First-principles data

monoclinic InSe in C2/m, #12, 2D sheet, 4-layer slab / PBE+D3(BJ) / cleavage energy 0.54 J m-2
FeC$_{2}$N$_{2}$Te$_{2}$ in C2/m, #12, 2D sheet, 2-layer slab / rev-vdW-DF2 (remark: doubtful) / cleavage energy 0.27 J m-2
VSnS$_{4}$ in P2/m, #10, 2D sheet, layer count 1 / PBE+D3(BJ) / cleavage energy 0.44 J m-2
HfSSe in P3m1, #156, 2D sheet, 5-layer slab / PET-OMAD-S+D3(BJ) (machine-learned potential) / cleavage energy 0.72 J m-2
MgI$_{2}$O$_{6}$ in P3, #143, 2D sheet, layer count 1 / PBE+D3(BJ) / cleavage energy 0.93 J m-2
BiSb3Te6 in Cm, sheet, 2 layers / PBE+D3(BJ) / cleavage energy 0.47 J m-2
FeS in P4/nmm, #129, 2D sheet, 5-layer slab / PBE+D3(BJ) (remark: doubtful) / cleavage energy 0.55 J m-2
InNbP$_{2}$Br$_{2}$ in Pm, #6, 2D sheet, layer count 1 / SevenNet-0+D3(BJ) (machine-learned potential) / cleavage energy 0.27 J m-2
MoPBr in P6$_{3}$mc, #186, 2D sheet, 3-layer slab / r2SCAN+D3(BJ)-ATM / cleavage energy 0.82 J m-2
InGaSe2 in R3m, sheet, 2 layers / PBE+D3(BJ) / cleavage energy 0.31 J m-2
C in R$\bar{3}$m, #166, 2D sheet, layer count 1 / DFT (LDA) / cleavage energy 0.16 J m-2
TiZrNTe$_{2}$ in R3m, #160, 2D sheet, layer count 1 / PBE+D3(BJ) / cleavage energy 0.59 J m-2
Hf$_{4}$Se$_{4}$Te$_{3}$S in P3m1, #156, 2D sheet, layer count 1 / PBE+D3(BJ) / cleavage energy 0.43 J m-2
HfZr$_{2}$Se$_{6}$ in P$\bar{3}$1m, #162, 2D sheet, layer count 1 / PBE+D3(BJ) / cleavage energy 0.44 J m-2
WMoS2Se2 in Cm, sheet, 2 layers / PBE+D3(BJ) / cleavage energy 0.56 J m-2
BiSbSeTe2 in Pm, sheet, 2 layers / PBE+D3(BJ) / cleavage energy 0.43 J m-2
WSSe in R3m, #160, 2D sheet, 3-layer slab / CHGNet 0.3.0+D3(BJ) (machine-learned potential) / cleavage energy 0.56 J m-2
MoSeTe in P63mc, sheet, 2 layers / PBE+D3(BJ) / cleavage energy 0.66 J m-2
SnGeSb4Se8 in Cm, sheet, 2 layers / PBE+D3(BJ) / cleavage energy 0.44 J m-2
2H-TaS$_{2}$, 2D sheet, 2-layer slab / DFT (LDA) / cleavage energy 0.23 J m-2
SnGeSb$_{4}$Te$_{8}$ in Cm, #8, 2D sheet, layer count 1 / PET-MAD-S 1.6+D3(BJ) (machine-learned potential) / cleavage energy 0.38 J m-2
SbOBr in P4/nmm, #129, 2D sheet, layer count 1 / PET-OMAD-S+D3(BJ) (machine-learned potential) / cleavage energy 0.51 J m-2
ordered GaSe$_{0.5}$S$_{0.5}$ in P3m1, #156, 2D sheet, layer count 1 / PBE+D3(BJ) / cleavage energy 0.29 J m-2
ordered W$_{0.5}$Mo$_{0.5}$O$_{3}$ in Pm, #6, 2D sheet, layer count 1 / rev-vdW-DF2 / cleavage energy 0.30 J m-2
Hf3VSe8 in C2/m, sheet, 2 layers / r2SCAN+rVV10 (remark: doubtful) / cleavage energy 0.33 J m-2
BiInTe$_{3}$ in C2/m, #12, 2D sheet, layer count 1 / PBE+D3(BJ) / cleavage energy 0.46 J m-2
Bi3SbTe6 in Pm, sheet, 1 layer / SevenNet-0+D3(BJ) (machine-learned potential) / cleavage energy 0.43 J m-2
TiSSe in P3m1, #156, 2D sheet, layer count 1 / DFT (LDA) / cleavage energy 0.30 J m-2
GeSb$_{2}$Se$_{2}$Te$_{2}$ in Cm, #8, 2D sheet, layer count 1 / rVV10 / cleavage energy 0.48 J m-2
Sb2Se2Te in R3m, sheet, 2 layers / PET-MAD-S 1.6+D3(BJ) (machine-learned potential) / cleavage energy 0.38 J m-2
SnSSe in Cm, #8, 2D sheet, layer count 1 / PET-OMat-S+D3(BJ) (machine-learned potential) / cleavage energy 0.33 J m-2
MoSSe in P6$_{3}$mc, #186, 2D sheet, 3-layer slab / PBE+D3(BJ) / cleavage energy 0.64 J m-2